First-principles data

amorphous InGaZnO4 (cooled at 3 K/ps), In atom (bonded to 6 O at 2.09 to 2.47 Å), defect-free, quenched sample 6 / r2SCAN meta-GGA (remark: such values missed their lab check, which had only other elements; a learned potential made the glass) / ¹¹⁵In quadrupolar coupling constant C_Q: -150 MHz / asymmetry parameter η of the electric field gradient tensor: 0.09
amorphous In-Ga-Zn-O (In:Ga:Zn = 3:2:1), O atom (bonded to 1 In, 1 Ga and 2 Zn; 2.83 Å from the defect) at interstitial H (charge -1; as H on metal; nearest metals Zn at 1.7 Å, Zn at 1.8 Å, Ga at 3.1 Å, Zn at 3.1 Å and Ga at 3.2 Å) / r2SCAN meta-GGA (remark: not checked against measurements; a learned potential made the glass; usually not the lowest form at this charge; without the cell's charged background, about 0.2 eV higher per unit of positive charge; with the core hole its sign may differ) / O 1s BE shift (initial state only) vs. mean O BE of the defect-free film: 0.32 eV / O 1s binding energy shift without final-state effects, relative to the same atom in the absence of the defect: -0.23 eV
reaction MoCl4(g) + 1/2 H2(g) + NH3(g) → MoN(s) + 4 HCl(g) / rev-vdW-DF2 (remark: this method missed its lab check, putting depositions too far uphill) / electronic energy change of the reaction, ΔE: 0.17 eV / ΔG_rxn (200 °C, each gas at 1 bar): -0.83 eV / ΔG_rxn (300 °C, each gas at 1 bar): -0.98 eV / ΔG_rxn (400 °C, each gas at 1 bar): -1.13 eV
amorphous In-Ga-Zn-O (In:Ga:Zn = 2:3:1), O atom (neighbours Ga at 1.81 Å (which has 4 O), Ga at 1.87 Å (4 O), Zn at 1.92 Å (4 O); 2.65 Å from the defect) at an O vacancy (charge 0; the missing O was bonded to 1 In, 2 Ga and 1 Zn; nearest metals In at 1.6 Å, Ga at 1.7 Å, Ga at 2.3 Å, Zn at 2.8 Å and Ga at 3.4 Å) / LAK on r2SCAN geometries (remark: such values missed their lab check; a learned potential made the glass) / C_Q (e²qQ/h) of ¹⁷O: 4.91 MHz / asymmetry parameter η of the electric field gradient tensor: 0.77
interstitial O near the interface of orthorhombic Hf0.5Zr0.5O2(100) on amorphous SiO2, 1.0 Å into the amorphous SiO2 from interface 2, bonded to 1 O at charge +2, bonded to 1 Hf + 1 Si at charge -2 / HSE06 hybrid DFT (remark: one site in one model; shallow levels aren't counted; includes a wider rearrangement of the stack; the defect moves or rebonds away from this site; its depth differs with its charge) / q_stable at E_F = E_VBM of orthorhombic Hf0.5Zr0.5O2: 2 e / stable charge state with the Fermi level at the CBM of orthorhombic Hf0.5Zr0.5O2: -2 e
SiH4 adsorbed on Si-terminated tetragonal WSi2(112) precovered with 18.5 W per nm², 1.24 nm² cell / RPBE//rev-vdW-DF2 (remark: the same calculation in rev-vdW-DF2 missed its lab check on clean surfaces; an adsorbed state may be short-lived; it may split as it lands; the layer is metastable) / E_ads (negative if bound): -2.29 eV
(110)-oriented silicon with hydrogen surface termination outside the reaction site, band of the torsion of SiH bonded to Si (mixed with the bend of H bonded to two Si; one mode per cell) at the reacting site after the step SiH2CH3* → SiH* + CH4(g) (at two bonded surface atoms (Si-SiH2CH3 and Si-H)), in-plane cell area of 1.3 nm² / r2SCAN+rVV10 (remark: not checked against measurements; the product may have lower forms) / infrared intensity I_⊥ (per cell, field perpendicular to the surface plane): 1.3 km/mol
one additional Br atom incorporated in an amorphous Ti37Al27C36 matrix, in one cell, at the highest saddle of the easiest endless path, with nearby atoms Al 2.44, Al 2.53, Ti 2.55, Ti 2.56, Ti 2.86, Ti 3.25 Å away, without zero-point energy / RPBE on rescaled r2SCAN geometries (remark: not checked against measurements; the chain of hops may not join up in DFT; for H in metallic glasses such barriers are mostly above the measured ones; a learned potential made the glass) / permeation activation energy (per atom, referenced to gas-phase Br2): 2.90 eV